δ-NiIn: calculated and measured properties

Lattice constant a: lab: 3.06 Å (δ, B2, phase stable above 760 C); 3.099 Å (CsCl type) | calculated: DFT (r2SCAN) 3.117 Å; DFT (PBE) 3.154 Å